Computed values

O vacancy with added H near the amorphous Al2O3/amorphous InGaZnO4 interface, at a depth of 1.2 Å in amorphous Al2O3 from interface 1 by TASK (remark: one site in one model; the glass itself may hold the carrier; the passivant doesn't stay bonded at the defect; includes a wider rearrangement of the stack; the same calculation in HSE06 missed its lab check) -> E(+3/+1) − EV, with EV of amorphous InGaZnO4 2.15 eV
Ga vacancy with added H near the interface of amorphous SiO2 on amorphous InGaZnO4 (model 2), at a depth of 2.4 Å in amorphous InGaZnO4 from interface 1 by TASK (remark: one site in one model; the glass itself may hold the carrier; the defect moves or rebonds away from this site; includes a wider rearrangement of the stack; the same calculation in HSE06 missed its lab check) -> E(+2/0) − EV, with EV of amorphous InGaZnO4 0.84 eV, E(0/-2) − EV, with EV of amorphous InGaZnO4 0.89 eV